Compound, Symmetry, Case, Method, Result, measured
Ti2WAl3 intermetallic, "P-3m1, no. 164", -, DFT-r2SCAN, theoretical density 6.394 g/cc; mean nearest-neighbor separation 2.657 angstrom; length of lattice vector a 4.464 angstrom; lattice constant c 5.425 angstrom; average W-site bond length (14 nearest neighbors) 2.879 angstrom, -
Sc2PdCu intermetallic, "P4/mmm, no. 123", -, DFT-r2SCAN, theoretical density 6.192 g/cc; mean nearest-neighbor separation 2.821 angstrom; length of lattice vector a 3.288 angstrom; lattice constant c 6.445 angstrom; average Cu-site bond length (8 nearest neighbors) 2.812 angstrom, -
tungsten aluminum silicide (W2AlSi3), "P4mm, no. 99", -, DFT-r2SCAN, theoretical density 9.593 g/cc; mean nearest-neighbor separation 2.608 angstrom; length of lattice vector a 3.212 angstrom; lattice constant c 8.038 angstrom; average Al-site bond length (10 nearest neighbors) 2.673 angstrom, -
HfTaCu intermetallic, "P4/mmm, no. 123", -, DFT-r2SCAN, theoretical density 13.50 g/cc; mean nearest-neighbor separation 2.760 angstrom; length of lattice vector a 3.139 angstrom; lattice constant c 10.56 angstrom; average Ta-site bond length (13 nearest neighbors) 2.955 angstrom, -
Sn, "Cmcm, no. 63", -, DFT-r2SCAN, theoretical density 5.170 g/cc; mean nearest-neighbor separation 2.829 angstrom; length of lattice vector a 4.639 angstrom; lattice parameter b 12.91 angstrom; lattice constant c 15.28 angstrom; average Sn-site bond length (4 nearest neighbors) 2.848 angstrom, "Sn (white tin, I41/amd): density = 7.28 g/cm³ (293 K)"
Ni5PTe2, "I4/mmm, no. 139", -, r²SCAN+rVV10, theoretical density 7.500 g/cc; mean nearest-neighbor separation 2.390 angstrom; length of lattice vector a 3.802 angstrom; lattice constant c 17.75 angstrom; average P-site bond length (12 nearest neighbors) 2.463 angstrom, -
Ta2ZrC3, Immm, -, DFT-r2SCAN, theoretical density 11.60 g/cc; mean nearest-neighbor separation 2.245 angstrom; length of lattice vector a 3.206 angstrom; lattice parameter b 4.535 angstrom; lattice constant c 9.628 angstrom; average Zr-site bond length (6 nearest neighbors) 2.296 angstrom, -
Ru2AlNi, Pmm2, -, DFT-r2SCAN, theoretical density 9.252 g/cc; mean nearest-neighbor separation 2.548 angstrom; length of lattice vector a 2.719 angstrom; lattice parameter b 3.620 angstrom; lattice constant c 5.249 angstrom; average Al-site bond length (12 nearest neighbors) 2.640 angstrom, -
Ta10SiGe, "C2/m, no. 12", -, DFT-PBEsol, theoretical density 15.53 g/cc; mean nearest-neighbor separation 2.772 angstrom; length of lattice vector a 8.885 angstrom; lattice parameter b 6.881 angstrom; lattice constant c 7.038 angstrom; lattice angle β of the conventional cell 108.4 °, -
In2B3N2Sb3, "Imm2, no. 44", -, DFT-r2SCAN, theoretical density 6.057 g/cc; mean nearest-neighbor separation 2.143 angstrom; length of lattice vector a 3.261 angstrom; lattice parameter b 3.303 angstrom; lattice constant c 33.36 angstrom; average N-site bond length (2 nearest neighbors) 1.808 angstrom, -
InNbO3, P4mm, -, DFT-HSE06, theoretical density 5.126 g/cc; mean nearest-neighbor separation 2.034 angstrom; length of lattice vector a 3.808 angstrom; average In-site bond length (8 nearest neighbors) 2.892 angstrom, -
B2PSb, "Pmc21, no. 26", -, DFT-HSE06, theoretical density 5.017 g/cc; mean nearest-neighbor separation 2.034 angstrom; length of lattice vector a 3.414 angstrom; lattice parameter b 5.960 angstrom; lattice constant c 5.672 angstrom; average B-site bond length (4 nearest neighbors) 2.114 angstrom, -
defect chalcopyrite ZnGa2Se4, "I-4, no. 82", -, DFT-r2SCAN, theoretical density 5.103 g/cc; mean nearest-neighbor separation 2.428 angstrom; length of lattice vector a 5.567 angstrom; lattice constant c 10.94 angstrom; average Ga-site bond length (4 nearest neighbors) 2.422 angstrom, "density = 5.21 g/cm³ (defect chalcopyrite, structure uncertain), a = 5.496, c = 10.99 Å (defect chalcopyrite, 298 K, structure uncertain)"
cuprostibite (Cu2Sb), -, -, DFT-r2SCAN, theoretical density 8.527 g/cc; mean nearest-neighbor separation 2.591 angstrom; length of lattice vector a 4.004 angstrom; lattice constant c 6.046 angstrom; mean first-shell distance ⟨R⟩ for the Cu site 2.611 angstrom, "density = 8.42 g/cm³ (cuprostibite, calculated from cell, natural mineral, X-ray), a = 3.99, c = 6.09 Å (Cu2Sb type)"
Ta3NbW2 intermetallic, "P4/mmm, no. 123", -, DFT-r2SCAN, theoretical density 16.14 g/cc; mean nearest-neighbor separation 2.796 angstrom; length of lattice vector a 3.240 angstrom; lattice constant c 9.838 angstrom; average W-site bond length (8 nearest neighbors) 2.793 angstrom, -
strontium gallium hydride (SrGaH5), "P21, no. 4", -, DFT-PBEsol, theoretical density 3.351 g/cc; mean nearest-neighbor separation 1.835 angstrom; length of lattice vector a 4.702 angstrom; lattice parameter b 4.208 angstrom; lattice constant c 8.134 angstrom; lattice angle β of the conventional cell 90.03 °, -
CdMgSSe, Pmn21, -, DFT-r2SCAN, theoretical density 3.994 g/cc; mean nearest-neighbor separation 2.501 angstrom; length of lattice vector a 4.197 angstrom; lattice parameter b 7.218 angstrom; lattice constant c 6.801 angstrom; average distance from Mg to its 4 nearest neighbors 2.535 angstrom, -
Mo, Im-3m, -3% uniaxial strain along [001], DFT-r2SCAN, theoretical density 10.34 g/cc; mean nearest-neighbor separation 2.716 angstrom; shortest center-to-vertex distance in the Mo coordination polyhedron 2.716 angstrom; maximum distance from Mo to its first-shell neighbors 2.716 angstrom; average lateral strain 0.786 %, unstrained Mo (Im-3m): density = 10.22 g/cm³ (at STP)
Ni3Al intermetallic, "I4/mmm, no. 139", -, DFT-PBEsol, theoretical density 7.700 g/cc; mean nearest-neighbor separation 2.469 angstrom; length of lattice vector a 3.601 angstrom; lattice constant c 6.756 angstrom; average Ni-site bond length (12 nearest neighbors) 2.494 angstrom, Ni3Al (Pm-3m): density = 7.5 g/cm³
AgTaWMo intermetallic, "Pmmm, no. 47", -, DFT-r2SCAN, theoretical density 14.31 g/cc; mean nearest-neighbor separation 2.764 angstrom; length of lattice vector a 3.429 angstrom; lattice parameter b 4.336 angstrom; lattice constant c 4.438 angstrom; average Ag-site bond length (8 nearest neighbors) 2.784 angstrom, -
strontium lead telluride (Sr4PbTe5), "I4/mmm, no. 139", -, DFT-r2SCAN, theoretical density 5.340 g/cc; mean nearest-neighbor separation 3.321 angstrom; length of lattice vector a 4.716 angstrom; lattice constant c 33.43 angstrom; average Pb-site bond length (6 nearest neighbors) 3.326 angstrom, -
Ca2Zn3CdSe2Te4, "C2, no. 5", -, DFT-r2SCAN, theoretical density 4.585 g/cc; mean nearest-neighbor separation 2.659 angstrom; length of lattice vector a 6.283 angstrom; lattice parameter b 19.40 angstrom; lattice constant c 6.285 angstrom; lattice angle β of the conventional cell 91.16 °, -
beryllium cadmium sulfide (Be4CdS5), "I-4m2, no. 119", -, DFT-r2SCAN, theoretical density 3.143 g/cc; mean nearest-neighbor separation 2.164 angstrom; length of lattice vector a 3.539 angstrom; lattice constant c 26.04 angstrom; average Be-site bond length (4 nearest neighbors) 2.130 angstrom, -
GaCu3 intermetallic, "Pm-3m, no. 221", -, DFT-r2SCAN, theoretical density 8.902 g/cc; mean nearest-neighbor separation 2.580 angstrom; length of lattice vector a 3.648 angstrom; average Ga-site bond length (12 nearest neighbors) 2.580 angstrom, -